Simulation summary

monoclinic InCo2CuO4 (C2/m), (001) biaxial strain, ε = +1%
functional: GGA-PBE
density of states within about 0.2 eV of the Fermi level: 0.458 states/eV per atom
energy relative to the unstrained cell: 2.030 meV/atom
mean in-plane stress, positive in tension: 2.389 GPa